Calculated properties

crystal  system  theory  remark  overall permeation barrier along the optimal minimum-energy path (MEP) through the glass, referenced to the isolated gas species [eV]  activation energy for diffusion, from the most stable site to the top of the easiest path through the glass [eV]
BPSG with an atomic ratio B:P:Si = 3:2:14 (modeled as Si28B6P4O75)  one Ne atom, bottleneck in one cell, ring of 5 Si + 1 B + 1 P + 7 O, center 2.04 Å from the closest atom of the pristine glass, closest contact d(Ne–O) = 2.45 Å  r²SCAN on r²SCAN+rVV10 geometries  not checked against measurements; the glass is a bond-switching model; the top is approximate, as no saddle converged  0.33  0.39